Computed values

| compound | symmetry | method | result |
|---|---|---|---|
| rhombohedral ordered GeSe0.75S0.25 | R3m | r²SCAN | density 5.00 g/cm³; energy above competing phases 87 meV/atom; cohesive energy 3.42 eV/atom |
| orthorhombic MgLaSb2 | Pbcm | optB86b-vdW | density 6.02 g/cm³; states at Fermi level 0.193 per eV per atom |